DFT results

* Sr6CdSn(BO3)6 (R-3): DFT-HSE06 computed band gap E_g 5.58 eV
* BiCrHfO6 (P42nm): DFT-HSE06 computed band gap E_g 2.46 eV
* CeY2PuO8 (cerium yttrium plutonium oxide) (Pmmm): DFT-HSE06 computed band gap E_g 1.62 eV
* Cu13MnGe3S16 (P-43n): DFT-HSE06 computed band gap E_g 0.00 eV
* AgScPuS4 (Imma): DFT-HSE06 computed band gap E_g 1.34 eV
* Cs3At2Br (P-3m1): r2SCAN+rVV10 computed band gap E_g 3.76 eV
* Ba3Au2Sb2 (barium gold antimonide) (C2/m): r2SCAN+rVV10 computed band gap E_g 0.00 eV
* Li2SrNpBr8 (lithium strontium neptunium bromide) (P-1): DFT-HSE06 computed band gap E_g 2.86 eV
* LaNi3CuZn intermetallic (P2/m): DFT-r2SCAN computed band gap E_g 0.00 eV
* KSn2(PO4)3 (R-3): DFT-HSE06 computed band gap E_g 5.80 eV
* C3H10CuO8 (P-1): DFT-HSE06 computed band gap E_g 4.23 eV
* USnSe3 (uranium tin selenide) (P2_1/m): DFT-HSE06 computed band gap E_g 1.05 eV
* NbB5O10 (P2_1/c): DFT-HSE06 computed band gap E_g 5.20 eV
* Sr7CaPd2O12 (R32): DFT-HSE06 computed band gap E_g 3.44 eV
* AgZnBr3 (silver zinc bromide) (C2/m): DFT-HSE06 computed band gap E_g 3.11 eV
* Ag6NiCl12 (R-3): DFT-HSE06 computed band gap E_g 0.00 eV